DFT results

Compound	Space group	Case	Theory	Remark	V/N [Å3/atom]
2H-NbS2	P63/mmc	at 0.5 GPa	GFN1-xTB (tight binding)	doubtful: it relaxed to a cell whose proportions differ from the given one's by over 8%	16.1
Sn3C2Ge	P63mc	-0.75% biaxial strain in the (0001) plane	r2SCAN	-	19.6